Simulation summary

Formula, Space group, System, Theory, Remark, Result
the reaction RuCl(CO)2* → Ru(CO)2* + Cl* on Ru(0001), -, -, r2SCAN+rVV10//rev-vdW-DF2, this method puts whole depositions too far uphill, reaction energy for separately adsorbed reactants and products -0.62 eV
product complex of the vapor-phase ligand redistribution Zn(C2H5)2 + AlH3 → ZnH(C2H5) + AlH2(C2H5), -, S = 0, ωB97M-V//ωB97X-D3(BJ), not checked against measurements, enthalpy relative to the separated reactants at 298 K -119.7 kJ/mol
antiparallel bilayer of WSi2N4 on MoSi2N4 with its upper layer shifted 5/6 of the cell's long diagonal from AbBcBbA AcCbCcA stacking, -, "sites lettered from the bottom, anions in capitals, strained to a common lattice, AbBcBbA BaAcAaB is at 1/3", r2SCAN+rVV10, not checked against measurements, "energy relative to AbBcBbA BaAcAaB stacking 60.34 meV per unit cell; vertical separation between the closest atomic planes of neighboring layers 3.274 Å; out-of-plane potential difference (top minus bottom, in vacuum) 1.2 mV"
Co(CH3N(CH3)CH2CHN(CH3)CH3)Cl2(ad) → CoCl2(ad) + CH3N(CH3)CH2CHN(CH3)CH3(ad) on CoSi2(111) (Si-terminated), -, -, harmonic transition-state theory on optB88-vdW//rev-vdW-DF2, "the same calculation in rev-vdW-DF2 missed its lab check on barriers; a bond is so stretched that an adsorbate may be little more than its pieces; the barrier may be far too high, as the path may not begin at the reactant's lowest pose; no saddle was found on the path", log10 of the forward rate constant in s⁻¹ at 200 °C 6.8; log10 of the forward rate constant in s⁻¹ at 300 °C 8.1; log10 of the forward rate constant in s⁻¹ at 400 °C 9.0
one Kr atom on free-standing graphene with a six-atom hole (one ring), -, at the saddle point for passage through the sheet, RPBE-D3(0) on r2SCAN+rVV10 geometries, -, size of the largest atomic moment that opposes the main one (in its PAW sphere) 0.53 μB; size of the largest atomic moment (in its PAW sphere) 0.53 μB
gas-phase reaction BI2 → BI + I, -, -, CCSD(T)//PBE0-D3(BJ), not checked against measurements, bond dissociation energy at 298 K (as an enthalpy) 196.1 kJ/mol
gas-phase reaction SiH3I → SiH3 + I, -, -, a collision-limit estimate on PBE0-D3(BJ), not checked against measurements, log₁₀ of the upper-bound high-pressure-limit rate coefficient in s⁻¹ at 200 °C -16.7; log₁₀ of the upper-bound high-pressure-limit rate coefficient in s⁻¹ at 300 °C -10.9; log₁₀ of the upper-bound high-pressure-limit rate coefficient in s⁻¹ at 400 °C -6.9
TiSi2 (titanium disilicide), Fddd, "(131) surface plane, outer planes as cut: TiSi2/TiSi2/TiSi2/TiSi2 at depths of 0.0/0.6/2.3/2.9 Å, axes: 4.8 × 8.3 × 8.5 Å", RPBE//rev-vdW-DF2, not checked against measurements, E_surf 1.59 J/m²
bare Mo(110), -, "reaction MoCl5 → MoCl4* + Cl* at a full inhibitor layer of butyl(dimethylamino)dimethylsilane (bound by SiMe2(nBu)(NMe2) → SiC8H20N* + ½ H2; 2.0 per nm²), less one molecule per cell,, 1.54 nm² cell, gas at 10 Pa", transition-state theory on optB88-vdW//r2SCAN+rVV10, "not checked against measurements; from a constrained structure, not a true saddle; its electronic state is in doubt; with estimated vibrations", "log k (base 10, k in s⁻¹) for the surface reaction from the adsorbed state at 400 °C 12.7"
Cu(110) + 8.4 H/nm² (adsorbed on the bare surface), -, 0.72 nm² surface cell, r2SCAN+rVV10, -, "Q_Bader (mean, before modification) of surface Cu that ends up bonded to 1 added H -0.01 e; average Bader charge on surface Cu atoms with 1 added H, after surface modification 0.12 e; average initial length of the Cu–Cu back bonds left unbroken by the modification, for surface Cu atoms that bond to 1 added H 2.493 Å; post-modification average Cu–Cu back-bond distance (unbroken bonds) at surface Cu sites with 1 added H 2.515 Å"
"P42/nmc-phase ZrO2 whose cation sites are 6.25% Cr and whose O sites are 1.56% vacant, the vacancies compensating the dopant", -, "zero external stress, random alloy modelled by one Zr30Cr2O63 SQS", r2SCAN meta-GGA, the same calculation in r2SCAN+rVV10 missed its lab check, "direction-averaged clamped-strain static permittivity 60.9; smallest principal component of the clamped static dielectric tensor 18.9; intermediate principal value of the clamped static dielectric tensor 77.3; largest principal low-frequency dielectric constant, clamped (fixed strain) 86.5"
dissociation of adsorbed Ta(CH3)F4 into adsorbed TaF4 and CH3 on the Al-terminated Al3Ta(110) surface, -, -, optB88-vdW//rev-vdW-DF2, the same calculation in rev-vdW-DF2 missed its lab check, activation energy from the adsorbed reactant 0.28 eV